DFT results

| Formula | Space group | System | Theory | Remark | Result | measured |
|---|---|---|---|---|---|---|
| CaK4Te9Ti4 | P3m1, #156 | double counting: fixed, kelvin: 600 | PBEsol+DMFT at 600 K with a fixed double counting | - | relative DMFT spectral weight of the magnetic ions at the poorer gap edge (taken as 0 for no gap or a gap set by a wide band) 0.00 % | - |
| GaLaO6W | P2_1/c, #14 | - | r2SCAN | - | mass density 6.38 g cm⁻³; decomposition energy (negative if stable) 184 meV per atom; cohesive energy per atom 6.12 eV atom⁻¹ | - |
| AlCu4GaIn2S8 | P-4, #81 | - | r2SCAN | - | mean atomic volume 19.8 Å³ per atom | - |
| Cu2RhTiO6 | Cccm | - | r2SCAN | - | mass density 5.97 g cm⁻³; decomposition energy (negative if stable) 77 meV per atom; cohesive energy per atom 5.01 eV atom⁻¹; total density of states (TDOS) at EF 0.12 per eV per atom | - |
| Ir2ReRu | Cmcm, #63 | - | derived from the RPA on the volume (on r²SCAN's orbitals) | - | theoretical density from the RPA equilibrium volume 19.78 g cm⁻³ | - |
| tetragonal tungsten bronze K2Nb5O15Tb | - | - | HSE06 | - | enthalpy of formation -2.81 eV atom⁻¹ | - |
| VMoO5 | P4/n | - | r²SCAN+U | - | net magnetization 0.00 μB/atom | - |
| Fe2MnSb3Ta2V | P3m1, #156 | - | r2SCAN | - | calculated bandgap 0.00 eV | - |
| AuZn2Bi | P4/nmm | - | r²SCAN+rVV10 | - | mass density 10.73 g cm⁻³; cohesive energy per atom 2.46 eV atom⁻¹; total density of states (TDOS) at EF 0.292 per eV per atom | - |
| Cu2F6Fe | Cmcm, #63 | - | r²SCAN+U | - | mean atomic volume 14.9 Å³ per atom | - |
| As3BiIn4 | I-42m, #121 | - | r²SCAN+rVV10 | - | mean atomic volume 30.3 Å³ per atom | - |
| Se7Sn | P1, #1 | - | r²SCAN+rVV10 | - | enthalpy of formation -0.13 eV atom⁻¹ | - |
| wurtzite AlAs | P63mc | - | r²SCAN+rVV10 | - | mass density 3.72 g cm⁻³; cohesive energy per atom 4.00 eV atom⁻¹ | AlAs (F-43m): density 3.7 g/cm³, cohesive energy 178 kcal/mol |
| Fe32O35 | P1, #1 | - | r²SCAN+U | - | net magnetization 0.00 μB/atom | - |
| Sc3BSe6 | C2/m | - | r²SCAN+rVV10 | - | mean atomic volume 23.3 Å³ per atom | - |
| GaHfN2 | Pm, #6 | - | r2SCAN | - | net magnetization 0.00 μB/atom | - |
| Ir2NiO5 | Pnma, #62 | - | r²SCAN+U | - | mean atomic volume 10.6 Å³ per atom | - |
| BaIrO4 | Pm, #6 | - | HSE06 | - | calculated Eg (direct) 1.71 eV | - |
| MoN2 | Fd-3m, #227 | - | r2SCAN | - | enthalpy of formation -0.12 eV atom⁻¹ | - |
| BCoPd5Si | Pmc2_1, #26 | - | r2SCAN | the magnetic order is undecided | net magnetization 0.00 μB/atom | - |
| Mn2AlC | P63/mmc | - | r2SCAN | - | shear modulus 110 GPa; modulus of elasticity in tension 271 GPa | - |
| Bi6Mg10MnTe2 | P3m1, #156 | - | HSE06 | - | calculated bandgap 0.75 eV | - |
| S4SnTl4 | C2/m, #12 | - | r²SCAN+rVV10 | - | mass density 7.52 g cm⁻³; cohesive energy per atom 3.30 eV atom⁻¹ | S4SnTl4 (monoclinic): density 6.89 g/cm³ |
| Si2W5 | Cmmm, #65 | - | r2SCAN | - | net magnetization 0.00 μB/atom | - |